Simulation summary

Calculations on AlGa2P2N in I-4m2, No. 119 with LDA (remark: without LO-TO splitting) yield a highest Γ-point phonon frequency of 531 cm-1.